First-principles data

| Compound | Space group | Functional | Remark | Formation energy per atom [eV per atom] |
|---|---|---|---|---|
| BVCSn | P3m1, #156 | DFT-PBEsol | doubtful: it includes the strain energy of another functional's geometry | 0.24 |
| TiHfPb₂O₆ | P4/mmm, #123 | DFT-PBEsol | - | -2.51 |
| PtHfS₂Se₂ | P2/m, #10 | DFT (LDA) | - | -0.96 |
| SnPb | F222, #22 | DFT (LDA) | - | 0.05 |